Computed values

Calculations on the (11-20) surface of SnSi2CGe2 (space group P3m1) (3.8 Å film) with PBEsol+D3(BJ) yield an ionization energy of 4.94 eV.
With PBE, we obtain for a ZnSiN2(11-20) slab (space group R3m, No. 160) (7.6 Å thick film) an electron affinity of 4.32 eV.
Calculations on the point defect Nb_{P} in LiPF6 (space group R-3, No. 148) (sublattice concentration 1/4) with r2SCAN yield a lattice constant a of 4.895 Å, a lattice constant c of 12.92 Å, a mean distance from the doped site to its 6 nearest neighbours of 1.897 Å and a change in volume per atom of 7.432 %.
Calculations on the point defect H_{i}^{0} in Sn2S3Se (space group P3m1, No. 156) (periodic cell with 24 atoms) with r²SCAN+D3(BJ) yield a calculated widest gap near the Fermi level of 0.807 eV and a calculated gap between filled and empty levels of 0.000 eV.
With PET-OMat-S+D3(BJ) (machine-learned potential), we obtain for a 2D slab of portlandite CaH2O2 (1-layer-thick film) a cleavage energy of 0.59 J/m2.
With PBEsol, we obtain for the (010) surface of BiSb3Se2Te4 (space group Cm) (8.4 Å film) a mean distance to the nearest neighbour of 2.738 Å, a distance between the film's outermost nuclei of 10.16 Å and a shortest distance between two atoms of 2.583 Å.
Calculations on ZrBeSi (space group P63/mmc) with PET-OMat-S (machine-learned potential) yield a volume of 14.6 Å³/atom.
With HSE06@PBE, we obtain for a monoclinic HfO2(001) slab (space group P21/c, No. 14) (7.9 Å thick film) a calculated band gap of 6.12 eV. Experiment gives bulk HfO2 (monoclinic, P21/c) a band gap of 5.7 eV.